Simulation summary

| compound | case | theory | remark | standard deviation of the complete electron paramagnetic resonance line shape from hyperfine coupling to indium, gallium and hydrogen nuclei [mT] | standard deviation of the complete electron paramagnetic resonance line shape from hyperfine coupling to all indium, gallium and hydrogen nuclei but the single largest contributor [mT] | spin PR (fraction of the ~170-atom supercell) |
|---|---|---|---|---|---|---|
| low-density non-crystalline InGaZnO₄ (mass density 4.75 g/cm³) | O vacancy holding one H (charge 0; as H on metal; the missing O was bonded to 2 In and 1 Ga; nearest metals Ga at 1.7 Å, In at 1.9 Å, Ga at 3.3 Å, In at 3.4 Å and Zn at 3.7 Å) | DFT-r2SCAN | not checked against measurements; a learned potential made the glass; this form is never the stable one in HSE06 | 668.8 | 27.9 | 0.020 |